Simulation summary

Nb in place of one Ir atom 0.3 Å below the Al/Ir-terminated IrAl(110) surface was studied in rev-vdW-DF2, where its Δz of Nb from the topmost clean-surface atoms (positive outward) equals -0.06 Å, its off-center displacement of Nb equals 0.20 Å, its shortest Nb–Ir distance equals 2.68 Å, its shortest Nb–Al distance equals 2.77 Å, its Bader net atomic charge Q(Nb) equals 0.75 e and its maximal displacement magnitude among host atoms equals 0.34 Å.
substitutional Nb at a site 1.8 Å below the Ir(100) surface was studied in rev-vdW-DF2 (remark: the real surface reconstructs, unlike this one), where its Δz of Nb from the topmost clean-surface atoms (positive outward) equals -1.74 Å, its off-center displacement of Nb equals 0.08 Å, its shortest Nb–Ir distance equals 2.63 Å, its Bader net atomic charge Q(Nb) equals 1.52 e and its maximal displacement magnitude among host atoms equals 0.04 Å.